Simulation summary

Formula, Symmetry, System, Theory, Remark, Result
single Au atom on suspended graphene with a hexavacancy (one C6 ring missing) whose 6 rim atoms are each saturated with one F, -, "where it lands, in a periodic sheet of 72 atoms", r²SCAN+rVV10, -, work function Φ from the vacuum level on the atom's side 4.49 eV
Co at the Σ5 (210)[001] symmetric tilt grain boundary in fcc Ir, -, "substituting for Ir, 1.21 solute atoms per nm²", LDA, -, magnetic moment of the Co impurity 1.21 μ_B
"SiO2 (amorphous, 4.1 surface OH per nm²)", -, "F atom (in FN; bonded to N; accepting an H bond from O) of reacted NF3 (split into FNO (with O from the slab, with no bond to the surface) and 2 × F (on Si)), coverage 0.69 per nm²", r²SCAN on r²SCAN+rVV10 geometries, "one small patch, and a learned potential made the glass; the surface is metastable, as it has a lower form; other products may be lower; less sure, as electrons probably drifted into a level that the hole pulls down", "QTAIM charge of F in the presence of the core hole, including the hole's charge 0.09 e; adsorbate Bader electron gain in the core-hole state (overstates charge transfer) 0.29"
clean Ru(0001) surface, -, "band of the skeletal bend at Mo bonded to five F and three Ru (mixed with the skeletal bend at Ru bonded to F and 9 Ru; Ru-F stretch of F bonded to Mo and Ru; 5 modes per cell) at the reacting site after the step MoF6 → MoF5* + F*, 1.0 nm² cell", r²SCAN+rVV10, not checked against measurements; the product may have lower forms, IR intensity per cell from the dynamic dipole normal to the surface 8.2 km/mol
CH2CNCH2 adsorbed on Ni/Si-terminated NiSi(111), -, -, r²SCAN+rVV10//rev-vdW-DF2, the same calculation in rev-vdW-DF2 missed its lab check; the surface itself rearranges, "reaction energy to form it from the gases CH4, NH3 and H2 3.17 eV"
single Mn atom on suspended graphene with a hexavacancy (one C6 ring missing) whose 6 rim atoms are each saturated with one F, -, -, rev-vdW-DF2 on r²SCAN+rVV10 geometries, the same calculation in r2SCAN+rVV10 missed its lab check; the top is a crossing of two electronic states, saddle-point energy for permeation relative to the free atom 0.55 eV; ETS for penetration vs. adatom on the pristine sheet 0.75 eV
non-crystalline InGaZnO4, -, "O atom (bonded to 4 Zn; 2.97 Å from the defect) at an O vacancy holding one H (charge +1; as H on metal; the missing O was bonded to 1 In, 1 Ga and 1 Zn; nearest metals Ga at 2.0 Å, Zn at 2.0 Å, In at 2.5 Å, Zn at 3.2 Å and In at 3.4 Å)", LAK on r²SCAN geometries, such values missed their lab check; a learned potential made the glass, ¹⁷O C_Q 1.78 MHz
AuAl2 (gold dialuminide), "Fm-3m, no. 225", "exchange of a host Au atom with a neighboring Au vacancy, 4.25 Å jump with fractional vector 0, 0.5, 0.5", r²SCAN + a wind-force scattering model, this method missed its lab check, "K (= Z*w·ρ, j ∥ jump direction, negative along the electron flow) -259 uOhm cm"
zinc-blende gallium monophosphide, -, "substitutional Li impurity at the Ga site, in its lowest form at each charge", DD-r²SCAN, not checked against measurements, "relaxation volume for q = -2, EF at the VBM 0.4 Å^3; defect relaxation volume in charge state -2 at EF = E_CBM 6.1 Å^3; linear strain dependence of the formation energy under in-plane biaxial tension on (001), defect charge -2, Fermi level pinned at the valence band edge -3 meV/%; rate of change of formation energy with axial tensile strain, stress applied along [110] only, charge -2, electron chemical potential at the valence band maximum -1 meV/%"
"gas-phase reaction e + C2F5CH2OH → CF3CF2CH2⁺ + OH⁻ + e (ion-pair formation, rearranged cation)", -, "parent molecule: 2,2,3,3,3-pentafluoro-1-propanol", B2GP-PLYP-D3(BJ)//ωB97X-D3(BJ), not checked against measurements, thermochemical reaction threshold ΔE(0 K) 10.30 eV
amorphous In-Ga-Zn oxide (In:Ga:Zn = 3:1:2), -, "In atom (bonded to 5 O; to 6 O without the defect; 2.45 Å from the defect) at an O vacancy holding two H (charge +2; as one H on metal and a hydroxyl; the missing O was bonded to 2 In and 1 Ga; nearest metals Ga at 1.8 Å, In at 2.2 Å, In at 2.4 Å, Ga at 3.4 Å and Zn at 3.5 Å)", r2SCAN, "such values missed their lab check, which had only other elements; a learned potential made the glass", QCC C_Q for In-115 -209 MHz; quadrupole asymmetry parameter η 0.32
"monolayer H-MoSTe (S–Mo–Te, S side down) stacked on monolayer WSe2 in the AbA CbC configuration", -, "sites lettered from the bottom, anions in capitals, strained to a common lattice", HSE06 on r²SCAN+rVV10 geometries, not checked against measurements, calculated E_gap 0.80 eV